First-principles data

At the r2SCAN+rVV10 level, an unsupported (010) nanosheet comprising 6 cationic layers of antipolar Pbca-Hf0.5Zr0.5O2 (indexed on a 10.0 × 5.2 × 5.1 Å cell, Hf and Zr in alternate planes, at +3% biaxial strain, bare) (remark: this method missed its lab check; it may have no barrier to the lower form; only metastable) shows a deviation of the cation interplanar spacing d_1,2 from its bulk value (planes indexed from the higher-vacuum-level surface) of -3.5 %, a deviation of the cation interplanar spacing d_2,3 from its bulk value (planes indexed from the higher-vacuum-level surface) of 0.6 %, a deviation of the cation interplanar spacing d_3,4 from its bulk value (planes indexed from the higher-vacuum-level surface) of -0.1 %, a deviation of the cation interplanar spacing d_4,5 from its bulk value (planes indexed from the higher-vacuum-level surface) of 3.1 % and a deviation of the cation interplanar spacing d_5,6 from its bulk value (planes indexed from the higher-vacuum-level surface) of -1.5 %. At the r2SCAN+rVV10 level, a nonpolar o-phase (Pbcn) ZrO2 (100) film with 6 layers of metal ions and vacuum on both sides (indexed on a 5.0 × 5.6 × 5.2 Å cell, with 2 H2O taken up on each face per 29 Å² cell) (remark: not checked against measurements; the Pbcn crystal isn't quite a minimum) shows a percent change in the distance between cation planes 1 and 2 with respect to the bulk (counting inward from each surface and averaging the two) of 2.8 %, a percent change in the distance between cation planes 2 and 3 with respect to the bulk (counting inward from each surface and averaging the two) of -2.5 % and a percent change in the distance between cation planes 3 and 4 with respect to the bulk (counting inward from each surface and averaging the two) of 1.7 %. According to r2SCAN+rVV10, a free-standing (001) slab of polar orthorhombic (Pca21) HfO2 with 6 cation layers (polar axis c, with 2 × (OH⁻ added on the positive face and H⁺ added on the negative face) per 26 Å² cell, faces named by its polarization as cut) (remark: not checked against measurements; the film left that phase as it relaxed, and what it became depends on the search) has an interlayer relaxation between cation layers 1 and 2 relative to the bulk (numbered from the positive polar surface) of 2.3 %, an interlayer relaxation between cation layers 2 and 3 relative to the bulk (numbered from the positive polar surface) of 3.0 %, an interlayer relaxation between cation layers 3 and 4 relative to the bulk (numbered from the positive polar surface) of 3.0 %, an interlayer relaxation between cation layers 4 and 5 relative to the bulk (numbered from the positive polar surface) of 3.0 % and an interlayer relaxation between cation layers 5 and 6 relative to the bulk (numbered from the positive polar surface) of 2.4 %.